Computed values

At the ωB97M-V//ωB97X-D3(BJ) level, gaseous SiF2ClI (name: chlorodifluoroiodosilane) shows a root-mean-square radius of the excess electron's orbital at the optimized anion geometry of 2.3 Å.
According to ωB97M-V//ωB97X-D3(BJ), gaseous RuBr2(CO)3 (name: dibromotricarbonylruthenium) has a root-mean-square radius of the excess electron's orbital at the optimized anion geometry of 1.9 Å.
At the ωB97M-V//ωB97X-D3(BJ) level, gaseous GaMe(NMe2)2 (name: bis(dimethylamido)(methyl)gallium) (remark: the ion is at best metastable) shows a root-mean-square radius of the excess electron's orbital at the optimized anion geometry of 2.4 Å.
According to ωB97M-V//ωB97X-D3(BJ), gaseous Si(O)HBr (name: bromohydridooxosilicon) has a root-mean-square radius of the excess electron's orbital at the optimized anion geometry of 1.9 Å.
According to ωB97M-V//ωB97X-D3(BJ), gaseous Ru(CO)3(N2) (name: tricarbonyl(dinitrogen)ruthenium) has a root-mean-square radius of the excess electron's orbital at the optimized anion geometry of 2.2 Å.
At the ωB97M-V//ωB97X-D3(BJ) level, gaseous Mo(NCMe)2 (name: bis(acetonitrile)molybdenum) (remark: spin-contaminated) shows a root-mean-square radius of the excess electron's orbital at the optimized anion geometry of 1.9 Å.
At the ωB97M-V//ωB97X-D3(BJ) level, gaseous SiOClBr (name: bromochlorooxosilicon) shows a root-mean-square radius of the excess electron's orbital at the optimized anion geometry of 2.0 Å.
According to ωB97M-V//ωB97X-D3(BJ), gaseous AlMe2(OMe) (name: methoxodimethylaluminium) (remark: the ion is at best metastable) has a root-mean-square radius of the excess electron's orbital at the optimized anion geometry of 2.6 Å.
At the ωB97M-V//ωB97X-D3(BJ) level, gaseous AlMe(iBu) (name: isobutyl(methyl)aluminium) shows a root-mean-square radius of the excess electron's orbital at the optimized anion geometry of 2.2 Å.
According to ωB97M-V//ωB97X-D3(BJ), gaseous SiH3(CF3) (name: (trifluoromethyl)silane) (remark: the ion is at best metastable) has a root-mean-square radius of the excess electron's orbital at the optimized anion geometry of 2.0 Å.
At the ωB97M-V//ωB97X-D3(BJ) level, gaseous GaEtCl (name: chloro(ethyl)gallium) shows a root-mean-square radius of the excess electron's orbital at the optimized anion geometry of 2.1 Å.
At the ωB97M-V//ωB97X-D3(BJ) level, gaseous GaMe3(PH3) (name: trimethyl(phosphine)gallium) (remark: the ion is at best metastable) shows a root-mean-square radius of the excess electron's orbital at the optimized anion geometry of 2.5 Å.
According to ωB97M-V//ωB97X-D3(BJ), gaseous GaMeEt (name: ethyl(methyl)gallium) has a root-mean-square radius of the excess electron's orbital at the optimized anion geometry of 2.2 Å.
According to ωB97M-V//ωB97X-D3(BJ), gaseous RhH(PF3)3 (name: hydridotris(trifluorophosphine)rhodium) has a root-mean-square radius of the excess electron's orbital at the optimized anion geometry of 2.0 Å.
According to ωB97M-V//ωB97X-D3(BJ), gaseous IrCp(CO)(PF3) (name: carbonyl(cyclopentadienyl)(trifluorophosphine)iridium) has a root-mean-square radius of the excess electron's orbital at the optimized anion geometry of 2.2 Å.
At the ωB97M-V//ωB97X-D3(BJ) level, gaseous SnH3(vinyl) (name: trihydrido(vinyl)tin) (remark: the ion is at best metastable) shows a root-mean-square radius of the excess electron's orbital at the optimized anion geometry of 2.4 Å.